First-principles data

Q: What does PET-OMAD-S (machine-learned potential) give for W substituting for Ta in TaNbC2 [P-6m2] (1 in 8)?
A: The substitution energy is 1.2 eV.

Task: estimate the GGA-PBEsol result for a neutral Ag interstitial in Ca3Ag3As2P [P31m] (27-atom cell).
Answer: largest shift of a host atom 1.071 Å